InAlO$_3$ (R3c), +4.5% biaxial strain in (11-20), no Poisson relaxation / DFT (PBEsol) / E(ε) − E(0) 46.84 meV per atom / direction-averaged in-plane stress σ$_{ip}$ (positive for tension) 14.96 GPa
HfGeSi$_2$O$_8$ (I-4m2), -1% (001) biaxial strain / DFT (PBEsol) (remark: doubtful) / E(ε) − E(0) 2.480 meV per atom
Cu$_2$SSe (P3m1), -0.75% (0001) biaxial strain / PET-OMat-S (machine-learned potential) / E(ε) − E(0) 1.199 meV per atom / direction-averaged in-plane stress σ$_{ip}$ (positive for tension) -1.399 GPa
TiSnS$_4$, 2D sheet, +1% in-plane biaxial strain / MACE-MPA-0 (machine-learned potential) / E(ε) − E(0) 1.866 meV per atom / average in-plane stress (tensile positive) 0.779 N/m